Simulation summary

Q: What does DFT-PBEsol give for CuRuCo6Ta4 (space group Cm)?
A: The net spin moment is 0.2 μB per atom.

Task: estimate the DFT-PBEsol result for kieserite-type H2FeSO5 (shear strain of +0.75% between the [100] and [010] directions) (remark: not the ground state).
Answer: net spin moment 0.4 μB per atom

Task: estimate the LAK result for FeO (space group Fm-3m) (ε_biax = -1% in the (001) plane).
Answer: net spin moment 2.0 μB per atom

Q: What does DFT-PBE give for GaCo3Fe2Y5 (space group Cmcm)?
A: The net spin moment is 0.3 μB per atom.

Q: What does DFT-PBEsol give for GaFe2O4 (space group Imma) (ε_biax = +0.5% in the (100) plane)?
A: The net spin moment is 0.1 μB per atom.
When unstrained GaFe2O4 (spinel, Fd-3m) is measured, the saturation moment per atom is 0.679 μB (quenched).

Q: What does PW91 give for TiCrCN (space group P4/mmm) (-3% [100] uniaxial strain, lateral dimensions fixed) (remark: not the ground state)?
A: The net spin moment is 0.5 μB per atom.

Q: What does AM05 give for MnCrTe2 (space group P-3m1) (with the lattice vectors of CrFeTe2)?
A: The net spin moment is 1.4 μB per atom.

Task: estimate the DFT-PBE result for NiPt (space group Pmmn).
Answer: net spin moment 0.6 μB per atom
In experiments on NiPt (disordered, Fm-3m), the saturation moment per atom is 0.25 μB (disordered, vibrating sample magnetometer).